Crystal & System & Method & Remark & Result \\
\hline
the reaction 2 NiCp(NO)(g) + SiCl4(g) + 8 H2(g) → Ni2Si(s) + 2 CpH(g) + 4 HCl(g) + 2 NH3(g) + 2 H2O(g) & - & RPBE//rev-vdW-DF2 & this method missed its lab check, putting depositions too far uphill & electronic contribution to the reaction energy -4.99 eV; ΔG at 200 °C with each gas at 1 bar -4.04 eV; ΔG at 300 °C with each gas at 1 bar -4.06 eV; ΔG at 400 °C with each gas at 1 bar -4.06 eV \\
amorphous SiO$_{2}$ with a surface concentration of 1.4 free –OH sites/nm² & etch step (*O)3Si(OH) + HCl(g) → (*O)3SiCl + H2O(g) (HCl replacing OH), four-coordinate Si site, Si-O = 1.62/1.63/1.65/1.66 Å in the initial state, 1.62 Å bond dissociates, 1.45 nm² periodic cell & r2SCAN+rVV10 & not checked against measurements; one patch of a glass that a learned potential made; one site of one small amorphous model; the surface is metastable, as it has a lower form & pre-reaction adsorption energy (negative = favorable) -0.38 eV; energy of the separated products relative to the separated reactants 0.15 eV; energy change on forming the adsorbed products from the separated reactants -0.08 eV; E$_{des}$ of the gaseous product 0.23 eV \\
a-InGaO (In:Ga = 1:1) & O atom (bonded to 3 In; 3.97 Å from the defect) at interstitial H (charge +1; as a hydroxyl; nearest metals In at 2.7 Å, In at 2.7 Å, In at 2.7 Å, Ga at 3.0 Å and In at 3.3 Å) & LAK on r2SCAN geometries & such values missed their lab check; a learned potential made the glass & NQCC C_Q for ¹⁷O 4.42 MHz \\
bromellite (BeO) & zinc substitutional on beryllium, net charge -2 e & HSE06 (partly with r2SCAN force constants) + T-matrix & not checked against measurements; the defect's scattering is probably a little low; a weak resonance can come from the cell's size & phonon frequency at the scattering resonance 4.1 THz \\